First-principles data

With MN15, we obtain for ordered Mg0.5Cd0.5Te (space group Cm) (Cm order with 54% unlike pairs) (remark: doubtful: it includes the strain energy of another functional's geometry) an energy relative to the Pmc21 order of -0.144 meV/atom.